With DFT (r2SCAN), we obtain for PdPmAs (P63/mmc) a heat of formation of -1.34 eV atom⁻¹.
Calculations on SiO2 with the CHA topology at 290 K and 2 bar with PBE-D3(BJ) yield a relative energy (quartz form = 0) of 14.2 kJ/mol per T.
With r²SCAN+rVV10, we obtain for BiPb3 (Pm-3m) a heat of formation of 0.02 eV atom⁻¹.
With hybrid DFT (HSE06), we obtain for GaGe14VO32 (Cm) a calculated VBM–CBM gap of 2.38 eV.
Calculations on MoS2:Nb ([Nb] = 10^20 cm⁻³, growth temperature 1100 °C, anion share 0.9) with HSE06 defect energies with mass action yield a log₁₀(p/cm⁻³) of 19.01, a log₁₀ solid solubility (cm⁻³) of 20.69 and a supersaturation Δμ of -0.605 eV.
With DFT (PBE), we obtain for the La2Si(2 1 1) surface (I4/mcm) a surface energy γ of 0.77 J m⁻².
With DFT (r2SCAN), we obtain for ZnIrLi2 (F-43m) a heat of formation of -0.21 eV atom⁻¹.
With DFT (r2SCAN), we obtain for Co3CsO6 (P-31m) a volume per atom of 14.4 A^3/atom.
With vdW-DF3-opt2, we obtain for BiBaO2I (Cmcm) a net spin moment of 0.00 Bohr magnetons per atom.
With DFT (PBE), we obtain for the Ir3BaB2(11-21) surface (P6/mmm) a surface energy γ of 1.28 J m⁻².
Calculations on Ni2Ho2Sm (C2/m) with DFT (r2SCAN) (remark: 4f levels left out) yield a calculated VBM–CBM gap of 0.00 eV.
With r²SCAN+rVV10, we obtain for ThN2H2 (P21/m) a volume per atom of 11.2 A^3/atom.